According to r²SCAN on r²SCAN+rVV10 geometries, a Cl atom (in ClH2Si; bonded to Si, and to Pt of the surface) of the adsorbed product of the step SiH2Cl2 → SiH2Cl* + Cl* on bare Pt(111) (coverage 0.94 per nm²) (remark: the program warned about the relaxation's electronic state; the product may have lower forms) has a Bader effective charge of chlorine in the ground state of -0.65 e, a Bader charge on core-ionised Cl, counting the hole's positive charge of -0.06 e and a change in adsorbate Bader electron population from the ground state to the core-hole state (overestimates electron transfer) of 0.55.
According to ωB97M-V/SMD//B3LYP-D4, the first intermediate in the aqueous cleavage of the Si-N bond of Si(NHSiH3)(OH)2-NHSiH3 (a cluster model of silicon nitride) by acid hydrolysis with H3O⁺ (3 further explicit waters, etchant at 1 mol/L, associative path; at this point: adduct) has a Wiberg bond index of the Si–N bond to the leaving group of 0.44 and a leaving-nitrogen IAO charge of -0.93 e.
According to DFT (r2SCAN), an O atom (bonded to 3 Ga at 1.84 to 1.96 Å) (the higher in coupling of 2 such) in a-Ga2O3 (quenched structure 6, no defects) (remark: such values missed their lab check; a learned potential made the glass) has a ¹⁷O quadrupolar coupling constant C_Q of 5.98 MHz and a quadrupole asymmetry parameter η of 0.32.
At the harmonic transition-state theory on RPBE//rev-vdW-DF2 level, the reaction Ru(CH2CHCHCH2)(PhEt)* + O* → Ru(CH2CHCHCH)(PhEt)* + OH* on Ru(10-11) (PhEt: ethylbenzene) (remark: an adsorbate's ring lies on the surface, and has nearly left its metal) shows a log10(kf/s⁻¹) at 200 °C, per site at unit coverages of -2.4, a log10(kf/s⁻¹) at 300 °C, per site at unit coverages of 0.4 and a log10(kf/s⁻¹) at 400 °C, per site at unit coverages of 2.3.
At the r²SCAN+rVV10 level, the band of the umbrella of CH3 bonded to Si (3 modes per cell) at the reacting site before the step O-SiMe3* + [AlMe2(OiPr)]2 → O-Al2Me3(OiPr)2* + SiMe4 (earlier: SiMe3(NMe2) binds at O-H and loses NMe2 as HNMe2) on α-cristobalite SiO2(101) slab bearing 4.9 single silanols (≡Si-OH) per square nanometer of surface (1.6 nm² supercell) (remark: not checked against measurements) shows an infrared intensity I⊥ (per cell, field perpendicular to the surface plane) of 19 km/mol.
At the PBEsol ΔSCF on r²SCAN+rVV10 geometries level, a surface Ga atom (bonded to 3 O, and to N of the adsorbate; 1.1 Å below the adsorbate-free surface's top heavy atom) beside the adsorbed product of the step O-H* + O-Hf(NMe2)3* → (O)2Hf(NMe2)2* + HNMe2 (earlier: Hf(NMe2)4 binds at O-H and loses NMe2 as HNMe2) on a-InGaZnO4 (6.9 OH/nm²) (θ = 0.86 nm⁻²) (remark: its lab check passed, but had no case like this; one small patch, and a learned potential made the glass; the surface is metastable, as it has a lower form; its calibration, in a metal, may not carry over; the product may have lower forms) shows a BE(Ga 2p3/2) relative to E_vac of the surface prior to adsorption (single-line experimental calibration) of 1121.89 eV.
At the DFT (LDA) level, ZrO2 (polar orthorhombic, No. 29) doped with Y and Mo on 6.25% and 3.12% of the cation sites respectively (zero stress, single Zr29Y2MoO64 SQS cell, homogeneous polarization switching with polar and spacer layers interchanged) (remark: not checked against measurements) shows a polarisation switching barrier of 29.2 meV per formula unit, an energy of the switched state relative to the initial state, with the dopant sites unchanged of 0.9 meV per formula unit and a Ps along c (ΔP/2) of 55.8 μC/cm2.
At the hybrid DFT (HSE06) level, a missing Ge atom close to the HfO2/Ge(001) heterointerface (0.5 Å into the Ge from interface 1, the upper (001) face of Ge against HfO2, at a site bonded to 2 Ge + 2 O) (remark: one site in one model; includes a wider rearrangement of the stack; this method missed its lab check; includes rebonding) shows an optical (vertical) transition level ε_opt(-1→0) above the valence band edge of Ge of 0.68 eV and a ΔQ between the relaxed geometries of charge states 0 and -1 of 13.6 amu^½ Å.
According to DFT (r2SCAN), the Zn–vacancy complex (Zn_In–V_In) in bixbyite In2O3 (In sites with 6 O ligands, mean bond length 2.18 Å, and 6 O ligands, mean bond length 2.19 Å, net spin moment 4 μB when the charge is +2 and 3 μB when it is +1) (remark: the same atoms are lower as another defect; the spin is unsure; one charge would lose its carrier to a band; from an extrapolated curve; such barriers missed their lab check, and real ones can be far lower) has an Eb,n (classical, CC diagram, q = +2 before capture) of 1.36 eV and a Marcus-theory energy barrier to electron capture, initial charge +2 of 1.71 eV.
According to HSE06 on r²SCAN geometries, BP:Sn (F-43m, N_Sn = 6.7×10²⁰ cm⁻³, 1.56% of B sites) (periodically doped with neutral impurities, r2SCAN cell parameters from before doping, excluding SOC) (remark: this method missed its lab check) has a rigid-band electron optical effective mass of the undoped host at equal carrier density of 0.371 m_0 and an unscreened free-carrier plasma energy from rigid filling of the undoped host's conduction bands to the same electron concentration of 1.58 eV.
According to r²SCAN with half a core hole, an O atom (neighbours In at 2.07 Å (which has 5 O), In at 2.19 Å (6 O), In at 2.29 Å (6 O), In at 2.40 Å (6 O)) in amorphous indium zinc oxide with an atomic In:Zn ratio of 2:1 (defect-free quenched configuration #5, spectral broadening 1 eV, measured ZnO peak used as the energy calibration standard) (remark: not checked against measurements; a learned potential made the glass) has a peak absorption cross section at the oxygen K edge (1st peak out of 3) of 0.88 Mb, a peak absorption cross section at the oxygen K edge (2nd peak out of 3) of 1.05 Mb and an oxygen K-edge X-ray absorption cross section at peak 3 of 3 of 1.09 Mb.
According to PBEsol ΔSCF on r²SCAN+rVV10 geometries, a C atom (in C8H24N4Ta; bonded to 3 H and N; one of 8 alike) of the adsorbed product of the step Ta(NMe2)5 → Ta(NMe2)4* + NMe2* on bare W(110) slab (θ = 0.88 nm⁻²) (remark: not checked against measurements; the product may have lower forms) has a C 1s binding energy plus the adsorbate-free surface's work function, minus the 1s binding energy of C bonded to 3 H and N in gas-phase Ta(NMe2)5 of -0.07 eV.
According to r²SCAN ΔSCF on r²SCAN+rVV10 geometries, a surface Zr atom (bonded to 6 O, and to O of the adsorbate; 1.4 Å below the adsorbate-free surface's top heavy atom; one of 2 alike) beside reacted dicobalt hexacarbonyl tert-butylacetylene (rearranged) on bare m-ZrO2(-111) surface (θ = 0.75 nm⁻²) (remark: its lab check passed, but had no case like this; its calibration, in a metal, may not carry over; other products may be lower; less sure for a transition metal in a compound) has a BE(Zr 3d5/2) relative to E_vac of the surface prior to adsorption (single-line experimental calibration) of 186.81 eV.
At the harmonic transition-state theory on rev-vdW-DF2 level, SiBrCl3(ads) → SiCl3(ads) + Br(ads) on clean Si-terminated ZrSi2(021), axes c < a < b (remark: this method missed its lab check on barriers; DFT didn't follow the whole path) shows a 200 °C forward rate constant, log10(k/s⁻¹) of 10.1, a 300 °C forward rate constant, log10(k/s⁻¹) of 10.5, a 400 °C forward rate constant, log10(k/s⁻¹) of 10.8, a log₁₀(k_−1/s⁻¹), reverse step, per site with θ = 1 for each reacting adsorbate, T = 300 °C of -5.5 and a base-10 logarithm of the reactive sticking coefficient at 300 °C of -2.9.
At the DFT (r2SCAN) level, an O atom (bonded to 1 Ga and 2 Zn; 3.27 Å from the defect) at interstitial H (charge +1; as a hydroxyl; nearest metals Zn at 2.4 Å, Zn at 2.5 Å, Zn at 2.5 Å, Zn at 2.6 Å and Zn at 2.8 Å) in amorphous gallium zinc oxide with an atomic Ga:Zn ratio of 1:5 (remark: not checked against measurements; a learned potential made the glass; includes a lasting rearrangement of the glass; without the cell's charged background, about 0.2 eV higher per unit of positive charge; with the core hole its sign may differ) shows an initial-state O 1s core-level shift (CLS) from the mean O binding energy in the defect-free film of -0.49 eV and an initial-state chemical shift of the O 1s XPS binding energy from the same atom's defect-free value of -0.14 eV.
According to hybrid DFT (HSE06), the Si–H complex (Si_Hf–H_i) in tetragonal HfSiO4 in I41/amd, tetragonal (charge +2, spin 1/2, about C1 symmetry, nucleus: Hf with 8 O at 2.05 to 2.56 Å, 2.15 Å from the atom with the most spin) has a ∫(ρ↑ − ρ↓) dV over the atom's Voronoi cell of -0.012 electrons, a PAW-sphere p spin population of the atom of -0.001 electrons and a d-orbital spin population in the atom's PAW sphere of -0.011 electrons.
According to rev-vdW-DF2, atomic Al adsorbed on Al/Ir-terminated IrAl(110) precovered with 3.9 Al per nm² (1.02 nm² surface supercell) has a net Bader charge of the adsorbate of 0.89 e, a Δφ on adsorption of 0.18 eV and a maximum harmonic vibrational wavenumber of the adsorbate of 243 cm-1.
At the r²SCAN+rVV10 level, the α-MoO3(010)-supported Co_6 cluster (bare support) (lowest-energy 3D or upright configuration) (remark: may include a change of the surface itself; an atom lies within the surface) shows a minimum Co-Co interatomic distance in the cluster of 2.37 angstrom, a d_min(O_surf) of 1.82 angstrom, a qB(cluster) of 4.50 e, a cluster-projected net spin moment, Hirshfeld scheme of 11.0 μB and a cluster adhesion energy referenced to the unrelaxed gas-phase cluster in its supported shape (positive means bound) of 11.84 eV.
According to DFT (r2SCAN), the N–Sr complex (N_O–Sr_Hf) in ordered Hf0.5Zr0.5O2 in Pc, monoclinic (polar orthorhombic phase, Hf and Zr in alternate (001) planes, charge +2, at a 3-fold site of O, C1 symmetry, local vibrational mode: the 2nd highest of 2, an asymmetric O-N-O stretch) has a fractional contribution of the defect's nitrogen atom to the kinetic energy of the mode of 0.61, a fractional contribution to the kinetic energy of the mode from one oxygen atom located 1.36 Å from the defect nitrogen of 0.22 and a fractional contribution to the kinetic energy of the mode from one oxygen atom located 1.34 Å from the defect nitrogen of 0.13.
According to RPBE on r²SCAN geometries, Rh in solid solution in hexagonal TaN in P-6m2, hexagonal (Δμi ≤ 0 and vacancy E_f ≥ 0 as the only bounds on the rich limits, no limits from other compounds) (remark: the same calculation in r2SCAN missed its lab check) has an equilibrium activation energy for diffusion by the Ta vacancy mechanism, relative to its most stable site (Ta-rich limit) of 5.56 eV, an equilibrium activation energy for diffusion by the N vacancy mechanism, relative to its most stable site (Ta-rich limit) of 8.27 eV, an equilibrium activation energy for diffusion by the Ta vacancy mechanism, relative to its most stable site (N-rich limit) of 3.67 eV and an equilibrium activation energy for diffusion by the N vacancy mechanism, relative to its most stable site (N-rich limit) of 13.94 eV.
According to r²SCAN on r²SCAN+rVV10 geometries, a surface Hf atom (bonded to 6 O, and to As of the adsorbate; 1.1 Å below the adsorbate-free surface's top heavy atom) beside intact adsorbed AsH3 on OH-terminated m-HfO2(001) (7.6 bridging OH nm⁻²) (θ = 0.95 nm⁻²) has a Bader effective charge of hafnium in the ground state of 2.60 e and a Bader charge on core-ionised Hf, counting the hole's positive charge of 2.72 e.
At the LAK on r²SCAN geometries level, an O atom (bonded to 4 Zn; 3.14 Å from the defect) at an O vacancy with one H 4.2 Å away (charge -1; as H on metal; the missing O was bonded to 4 Zn; the metals nearest to the vacant site are Zn at 1.5 Å, Zn at 1.7 Å, In at 2.1 Å, Zn at 2.7 Å and Zn at 3.3 Å) in amorphous oxide with a metal composition of In:Ga:Zn = 1:1:4 (remark: such values missed their lab check; a learned potential made the glass; it may ionize in a larger cell; metals trap two of the electrons, and in HSE06 such forms are almost never as stable as charge +1) shows a ¹⁷O quadrupolar coupling constant C_Q of -2.12 MHz.
According to rev-vdW-DF2, NH2(ads) on RuAl(110) with Al/Ru termination has a net Bader charge of the adsorbate of -0.35 e, an adsorption-induced work function change at a coverage of one adsorbate per 1.01 nm² of -0.38 eV and a maximum harmonic vibrational wavenumber of the adsorbate of 3412 cm-1.
According to B2GP-PLYP-D3(BJ)//ωB97X-D3(BJ), Cr(CO)3(PH3)⁻ formation through loss of neutral CO in DEA to gaseous Cr(CO)4(PH3) (remark: not checked against measurements; the double hybrid and the other functionals disagree; spin-contaminated) has a 0 K thermochemical threshold energy of 1.23 eV.
At the DFT (r2SCAN) level, a Ga atom (bonded to 4 O; 3.32 Å from the defect) at interstitial H (charge -1; as a hydroxyl; nearest metals Ga at 2.4 Å, Ga at 2.5 Å, Ga at 2.5 Å, Ga at 2.7 Å and Ga at 2.8 Å) in amorphous indium gallium oxide with an atomic In:Ga ratio of 1:5 (remark: not checked against measurements; a learned potential made the glass; metals trap two of the electrons, and in HSE06 such forms are almost never as stable as charge +1; without the cell's charged background, about 0.2 eV higher per unit of positive charge; with the core hole its sign may differ) shows an initial-state Ga 1s core-level shift (CLS) from the mean Ga binding energy in the defect-free film of 0.03 eV and an initial-state chemical shift of the Ga 1s XPS binding energy from the same atom's defect-free value of -0.44 eV.
At the PBEsol on r²SCAN geometries level, vacancy-mediated migration of Re in tetragonal Ti2N in P42/mnm, tetragonal (on the Ti sublattice, in a pair with one Ti vacancy) (remark: the same calculation in r2SCAN missed its lab check) shows a Q at fixed vacancy concentration of 3.32 eV.
According to DFT (r2SCAN), hexagonal Be in P63/mmc, hexagonal (under uniaxial tension along [2-1-10], all other stress components relaxed) has a shortest Be–Be bond length at peak stress among bonds present in the unstrained crystal of 2.23 angstrom and a d_max(Be–Be) at peak stress over the neighbour pairs of the undeformed lattice of 2.57 angstrom.
At the DFT (PBEsol) level, (Ca, Si)-codoped w-AlN with Ca on 16.7% and Si on 16.7% of cation sites ((0001) epitaxial film, biaxial strain of +3%, alloy modelled by one Al32Ca8Si8N48 SQS, spatially uniform P reversal passing through hexagonal BN-like layers) (remark: not checked against measurements) shows a polarisation switching barrier of 264.0 meV per formula unit, an energy of the switched state relative to the initial state, with the dopant sites unchanged of -4.6 meV per formula unit and a Ps along c (ΔP/2) of 113.0 μC/cm2.
According to HSE06 on r²SCAN geometries, a Zn atom (bonded to 4 O at 1.92 to 2.05 Å) in amorphous gallium zinc oxide with an atomic Ga:Zn ratio of 2:1 (quenched structure 8, no defects) (remark: such values missed their lab check; a learned potential made the glass) has a ⁶⁷Zn quadrupolar coupling constant C_Q of 24.6 MHz.
At the r²SCAN+rVV10 level, the reaction Si-F + H2S → Si-SH + HF of one molecule with one Si-F bond in FSG (SiOF) with 7 at.% F (modeled as Si36F8O68) (min. found across such bonds) (remark: this method missed its lab check on reaction energies; the glass is a bond-switching model) shows a net reaction energy (zero at infinitely separated molecule and glass, byproduct evolved as free gas, exothermic negative) of 0.79 eV.
At the r²SCAN on HSE06 geometries level, C on B's site next to Mg on B's site in BN in F-43m (charge +1, spin 1/2, about Cs symmetry, nucleus: N with 4 B at 1.55 to 1.57 Å, 2.33 Å from the atom with the most spin) (remark: in a test radical the isotropic part was over 25% off the all-electron value) shows a ¹⁴N Fermi contact hyperfine constant of 5.46 MHz and an axial part b of the ¹⁴N hyperfine interaction (A∥ = a_iso + 2b) of 3.67 MHz.
According to TASK, a Ga vacancy near the interface of SiO2 on polar GaN (1.2 Å into GaN from interface 2, N-polarity (000-1) face of GaN touching SiO2, 4 bonds to N) (remark: one site in one model; a metastable level in HSE06; the defect moves or rebonds away from this site; not converged with the cell's size; an unsure charge correction; the same calculation in HSE06 missed its lab check) has an E(-2/-3) − EV, with EV of GaN of 1.55 eV.